- monoclinic InCu3O2 [P2, #3], under uniaxial strain of +2.4% in the [100] direction, other dimensions fixed: PBE mean distance to the nearest neighbour 1.951 Å, shortest distance from In to its first shell of neighbours 2.433 Å, longest distance from In to its first shell of neighbours 2.643 Å
- Sr2NiMoO6 [I4/m]: r2SCAN (remark: doubtful) hole mass (harmonic mean over directions) 0.711 m_e
- SnGe2SiO8 [C2/m]: PBEsol (remark: without LO-TO splitting) highest zone-center phonon frequency 816 cm⁻¹
- monoclinic Fe3Co8Pd [P2/m, #10], (010) in-plane biaxial strain of +2%: PBEsol volume 11.1 Å³ per atom
- orthorhombic LiZr2NiIn [Cmmm, #65]: LDA density of states within about 0.2 eV of the Fermi level 0.814 states/eV per atom
- tetragonal HfZrTiGeO8 [I-4, #82]: PBE lattice constant a 4.945 Å, lattice constant c 10.57 Å, density 6.656 g/cm³, mean distance to the nearest neighbour 1.881 Å, shortest distance from Hf to its first shell of neighbours 2.113 Å, longest distance from Hf to its first shell of neighbours 2.303 Å
- trigonal Ag3Bi2 [P-3m1, #164]: PBEsol volume 24.2 Å³ per atom
- trigonal Li2CuN [P3m1, #156], under uniaxial strain of +1.5% in the [11-20] direction: PET-MAD-S 1.6 (machine-learned potential) energy relative to the unstrained cell 0.706 meV/atom, uniaxial stress, positive in tension 1.421 GPa
- orthorhombic ordered AlP0.75Sb0.25 [Amm2, #38]: r2SCAN hole mass (harmonic mean over directions) 0.275 m_e
- trigonal MgSnO2 [P3m1, #156], with the lattice vectors of MgZnO2: SCAN theoretical band gap 0.00 eV
- hexagonal Co2PBr [P-6m2, #187], (0001) in-plane biaxial strain of -1%: r2SCAN mean Fermi velocity 2.176 10⁵ m/s, energy relative to the unstrained cell 2.418 meV/atom, mean in-plane stress, positive in tension -2.635 GPa
- NaLaSn2O6 [P4/mmm], at 9 GPa: PBE0 theoretical smallest direct gap 5.077 eV